Simulation summary

Sr4CoAu [P4/mmm] was studied in PBEsol+SOC, where its magnetic moment equals 0.12 μB/atom.